DFT results

| Compound | Method | DOS within ~0.4 eV of EF [states/eV per atom] | Electron spin polarization in an energy window around EF [%] | Maximum spin magnetic moment on a single atom [Bohr magnetons] | experiment |
|---|---|---|---|---|---|
| Cu3Au-type Ni3Mn | HISS | 0.259 | -28.12 | 3.962 | ordered moment = 3.2 μB (for Mn, ordered alloy) |